We ran rVV10 on As substituting for Te (next to 3 Hf) in Hf2TaSe4Te2 (P3m1) (1 in 8) and found that its density of electronic states g(E) within roughly 0.4 eV on either side of the Fermi level is 0.367 states/eV per atom.
We ran SCAN+rVV10 on Sb$_{Hf}$ (4-fold site) in Hf$_{3}$Ge$_{2}$ (P4/mbm, #127) (1 in 18) and found that its density of electronic states g(E) within roughly 0.4 eV on either side of the Fermi level is 0.550 states/eV per atom.
When neutral V$_{Ge}$ (next to 4 Sn) in ordered Sn$_{0.375}$Ge$_{0.625}$ (P-4m2, #115) (32-atom cell) is calculated with HSE06, the density of electronic states g(E) within roughly 0.4 eV on either side of the Fermi level is 0.185 states/eV per atom.
When La$_{6}$NO$_{5}$ (C2/m, #12) is calculated with HSEsol, the density of electronic states g(E) within roughly 0.4 eV on either side of the Fermi level is 0.331 states/eV per atom.
When Si$_{Sb}$ (next to 4 Sb and 6 Zr) in Zr$_{3}$Sb$_{4}$ (I4/mmm, #139) (25% Si) is calculated with r²SCAN, the density of electronic states g(E) within roughly 0.4 eV on either side of the Fermi level is 0.495 states/eV per atom.
When neutral Sn$_{i}$ in Zr$_{3}$Nb$_{2}$Sn$_{3}$ (P6$_{3}$/mcm, #193) (32-atom cell) is calculated with PBEsol, the density of electronic states g(E) within roughly 0.4 eV on either side of the Fermi level is 0.578 states/eV per atom.
We ran HSE06 on PdAu4In2 (Cmmm) and found that its density of electronic states g(E) within roughly 0.4 eV on either side of the Fermi level is 0.306 states/eV per atom.
We ran rVV10 on ZrTiN (Pmmn, #59) and found that its density of electronic states g(E) within roughly 0.4 eV on either side of the Fermi level is 0.713 states/eV per atom.